{"formula": "cation-ordered rock-salt Li3NbO4(110) on a trigonal SiO2(10-11) substrate, fit 2", "xc": "r2SCAN+rVV10 with HSE06 band edges", "valence band offset of the film with respect to the substrate [eV]": 0.614, "conduction band offset of the film with respect to the substrate [eV]": -1.77}
{"formula": "PdBi2 contact to 1L GaTe", "xc": "r2SCAN+rVV10 with HSE06 band edges", "remark": "this method failed a lab check: a barrier's change between two contacts, against spectra", "barrier height ΦBn [eV]": 0.368, "barrier height ΦBp [eV]": 1.75}